Calculated properties

[PBEsol] orthorhombic Al₂InSc₂N₅ in Imm2, no. 44, Imm2 atomic arrangement with 68% mixed pairs: ΔE relative to the Imm2 ordered structure (37% unlike pairs) = 37.36 meV atom⁻¹